- antimony interstitial in amorphous Ru₇₀Ta₃₀, relaxed from the largest voids, mean over sites: r2SCAN meta-GGA (remark: a learned potential made the glass) Bader charge of Sb (at rest) -0.04 e, Bader volume of Sb (at rest) 17.9 Å³, magnetic moment of Sb (at rest) 0 μB, distance from Sb to its nearest atom (at rest) 2.57 Å
- antimony interstitial in amorphous Ni₅₀Ta₅₀, relaxed from the largest voids, mean over sites: r2SCAN meta-GGA (remark: a learned potential made the glass) Bader charge of Sb (at rest) -0.62 e, Bader volume of Sb (at rest) 20.9 Å³, magnetic moment of Sb (at rest) 0 μB, distance from Sb to its nearest atom (at rest) 2.47 Å
- added Sb atom in a-SiBCN (8% H), charge +3, mean over cells' lowest sites: r2SCAN meta-GGA (remark: the glass is a bond-switching model; the guest binds to a flaw of the glass in some cells) Bader charge of Sb 1.35 e, net spin moment 0.0 μB
- rutile GeO2 (P42/mnm), Sb on Ge's site next to a vacancy of O, charge +1, atom: Sb with 5 O at 2.00 to 2.11 Å, part of the defect: r2SCAN meta-GGA (remark: the vacancy's electrons may be shared out unevenly) Bader charge of Sb (ground state) 2.16 e